First-principles data

| crystal | functional | result |
|---|---|---|
| ZnSnAs2(100) (I-42d) deposited on AlInAs2(001) (P-4m2) [zincblende (100)], fit 3 | r2SCAN+rVV10 | shortest interatomic distance across the interface 2.42 Å |
| P-3m1 PtSe2(0001) on I-42m Cu2CdGeTe4(001) | r2SCAN+rVV10 | shortest interatomic distance across the interface 2.41 Å; interface dipole barrier 0.22 eV |
| TaC(100) (Fm-3m) deposited on CdSe(100) (F-43m) | r2SCAN+rVV10 | shortest interatomic distance across the interface 2.39 Å; interface dipole barrier -0.48 eV |
| MnPt(001) (P4/mmm) deposited on Mg3NF3(100) (Pm-3m) | r2SCAN+rVV10 | shortest interatomic distance across the interface 2.22 Å; interface dipole barrier 1.75 eV |